| formula | space group | theory | result |
|---|---|---|---|
| Ca4Pt2Pd | R-3m | PBEsol | compression modulus 58 GPa |
| FeCo5Ni2 | I4/mmm | MACE-MPA-0 (machine-learned potential) | lowest optical phonon frequency at Γ (imaginary shown as negative) 133.4 1/cm |